{"compound": "GaP", "system": "magnesium–hydrogen complex (Mg_Ga–Hᵢ), charge 0, atom: Mg with 1 H at 1.94 Å and 3 P at 2.39 to 2.42 Å, part of the defect", "method": "r2SCAN meta-GGA", "ground-state q_Bader(Mg) [e]": 1.54}
{"compound": "Mg atom inserted into amorphous ZrO₂", "system": "q = +2 e, averaged over the simulation cells", "method": "r2SCAN meta-GGA", "remark": "a learned potential made the glass", "Bader charge of Mg at the start of migration [e]": 1.76, "total magnetic moment in the initial state of migration [Bohr magnetons]": 0.0, "dNN(Mg) in the initial state of migration [angstrom]": 1.99, "strain energy of the glass in the initial state of migration [eV]": 2.14}